Simulation summary

crystal & space group & case & theory & remark & result \\
\hline
tetragonal BaSrZr2O6 & P4/mmm, #123 & - & PBEsol & - & calculated band-gap energy 3.16 eV \\
Pb2TiSnO6 & I4/mmm & - & PBEsol & - & unit-cell edge length a 5.650 Å; lattice constant c 7.989 Å; ρ_calc 8.815 g/cm3; ⟨dNN⟩ 2.136 Å \\
MoS2 & - & 2D form & PBE0@PBE & - & conduction band minimum below the vacuum level 3.45 eV \\
C15 ZrMn2 & - & - & r²SCAN & doubtful & mean atomic volume 14.8 Å^3/atom \\